Simulation summary

Crystal; Case; Method; Remark; Result
amorphous SiO2 with a surface Si-CH3 density of 4.1 nm⁻²; "C atom (in a molecule with no bond to the surface; bonded to 3 H and N; one of 8 alike) of intact adsorbed Sn(NMe2)4, adsorbed at a surface density of 0.69 × 10¹⁴ per cm²"; r2SCAN ΔSCF on r2SCAN+rVV10 geometries; "not checked against measurements; one small patch, and a learned potential made the glass"; "XPS chemical shift of C 1s relative to carbon bonded to 3 H and N in gaseous tetrakis(dimethylamino)tin -0.57 eV; initial-state contribution to the C 1s core-level shift relative to C bonded to 3 H and N in gas-phase Sn(NMe2)4 -0.07 eV; final-state (screening) part of the C 1s shift (relative to C bonded to 3 H and N in gaseous Sn(NMe2)4) -0.50 eV"
hydroxyl-covered (0001) face of alpha-Al2O3 bearing 15.3 bridged OH groups per square nanometre; "C atom (in C12H30HfN3; bonded to 3 H and C; one of 6 alike) of the adsorbed product of the step O-H* + Hf(NEt2)4 → O-Hf(NEt2)3* + HNEt2, adsorbed at a surface density of 0.73 × 10¹⁴ per cm²"; r2SCAN ΔSCF on r2SCAN+rVV10 geometries; "not checked against measurements; the product may have lower forms"; "core-level C 1s binding-energy shift (relative to C bonded to 3 H and C in gaseous Hf(NEt2)4) -1.29 eV; initial-state part of the C 1s shift (relative to C bonded to 3 H and C in gaseous Hf(NEt2)4) -0.61 eV; final-state (screening) part of the C 1s shift (relative to C bonded to 3 H and C in gaseous Hf(NEt2)4) -0.68 eV"
aminated (001)-oriented monoclinic HfO2 with surface densities of 3.8 nm⁻² for bridging NH2 and 3.8 nm⁻² for bridging OH; "C atom (in C3H9Si; bonded to 3 H and Si; one of 3 alike) of reacted SiMe3Cl (split into C3H9Si (on N) and Cl (on Hf)), adsorbed at a surface density of 0.95 × 10¹⁴ per cm²"; r2SCAN ΔSCF on r2SCAN+rVV10 geometries; "not checked against measurements; the surface is metastable, as it has a lower form; other products may be lower"; "C 1s binding energy shift relative to C bonded to 3 H and one Si in gas-phase SiMe3Cl -1.08 eV; initial-state part of the C 1s shift (relative to C bonded to 3 H and Si in gaseous SiMe3Cl) -0.24 eV; final-state (screening) part of the C 1s shift (relative to C bonded to 3 H and Si in gaseous SiMe3Cl) -0.84 eV"
bare a-InGaZnO4; "C atom (in C4H10In; bonded to 3 H and C; one of 2 alike) of reacted InEt3 (split into C4H10In (on O) and C2H5 (on In)), adsorbed at a surface density of 0.86 × 10¹⁴ per cm²"; HSE06 ΔSCF on r2SCAN+rVV10 geometries; "not checked against measurements; one small patch, and a learned potential made the glass; other products may be lower"; core-level C 1s binding-energy shift (relative to C bonded to 3 H and C in gaseous InEt3) 0.38 eV
Ru(0001), with a quarter layer of O in hcp hollows (2×2); "C atom (in C4F5; bonded to F and 2 C, and to Ru of the surface; one of 2 alike) of reacted hexafluorobutadiene (split into F (on Ru) and C4F5 (on O and Ru)), coverage 0.99 per nm²"; PBEsol ΔSCF on r2SCAN+rVV10 geometries; "not checked against measurements; other products may be lower"; core-level C 1s binding-energy shift (relative to C bonded to 2 C and F in gaseous C4F6, after adding the adsorbate-free surface's work function) -3.24 eV
bare (110)-oriented molybdenum surface; "C atom (in C8H13Pt; bonded to 3 C, and to Mo of the surface) of the adsorbed product of the step Pt(MeCp)Me3 → Pt(MeCp)Me2* + Me*, adsorbed at a surface density of 0.89 × 10¹⁴ per cm²"; r2SCAN ΔSCF on r2SCAN+rVV10 geometries; "not checked against measurements; the product may have lower forms"; "core-level C 1s binding-energy shift (relative to C bonded to 3 C and Pt in gaseous Pt(MeCp)Me3, after adding the adsorbate-free surface's work function) -1.91 eV; initial-state part of the C 1s shift (relative to C bonded to 3 C and Pt in gaseous Pt(MeCp)Me3, after adding the adsorbate-free surface's work function) 0.67 eV; final-state (screening) part of the C 1s shift (relative to C bonded to 3 C and Pt in gaseous Pt(MeCp)Me3, after adding the adsorbate-free surface's work function) -2.58 eV"
4H-silicon carbide; Hf(Si), 4H polytype, charge 0, on the Si site with 4 C at 1.88 to 1.89 Å, atom: C with 3 Si at 1.85 Å and 1 Hf at 2.09 Å, 2.1 Å from the defect; HSE06 ΔSCF on r2SCAN geometries; such values missed their lab check; "ΔEB(C 1s) relative to the same site in the perfect lattice -0.62 eV; C 1s binding energy minus its site-averaged value in the defect-free lattice -0.65 eV"
bare (111)-oriented iridium surface; "C atom (in C2H5Zn; bonded to 2 H, C and Zn) of reacted ZnEt2 (split into C2H5Zn (on Ir) and C2H5 (on Ir)), adsorbed at a surface density of 0.98 × 10¹⁴ per cm²"; r2SCAN ΔSCF on r2SCAN+rVV10 geometries; "not checked against measurements; other products may be lower"; "core-level C 1s binding-energy shift (relative to C bonded to 2 H, C and Zn in gaseous ZnEt2, after adding the adsorbate-free surface's work function) -1.17 eV; initial-state part of the C 1s shift (relative to C bonded to 2 H, C and Zn in gaseous ZnEt2, after adding the adsorbate-free surface's work function) 1.00 eV; final-state (screening) part of the C 1s shift (relative to C bonded to 2 H, C and Zn in gaseous ZnEt2, after adding the adsorbate-free surface's work function) -2.17 eV"
Si(100)-(2×1), with one Cl on each dimer atom; "C atom (in C4H10AlO; bonded to 3 H and Al) of reacted AlMe2(OiPr) (split into C4H10AlClO (with Cl from the slab, with no bond to the surface) and CH3 (on Si)), coverage 0.85 per nm²"; HSE06 ΔSCF on r2SCAN+rVV10 geometries; "not checked against measurements; other products may be lower"; ΔBE(C 1s) vs. C bonded to 3 H and Al in AlMe2(OiPr)(g) -0.52 eV